First-principles data

When LaPd5 in contact with diamond (110) is calculated with DFT-r2SCAN, the interface energy per unit area is 4.27 J/m^2.

When Zr (10-10) [P6_3/mmc] deposited on Li2ZrF6 (10-11) [P-31m] is calculated with r2SCAN+rVV10 (remark: this method failed a lab check: work of separation), the separation work is 0.89 J/m^2.